Simulation summary

ScAuSn (P6₃/mmc, no. 194) | DFT-PBEsol (remark: without LO-TO splitting) | highest zone-center phonon 220 cm-1
TaCo5 (P-62m) | SevenNet-l3i5 (machine-learned potential) (remark: without LO-TO splitting) | highest zone-center phonon 295 cm-1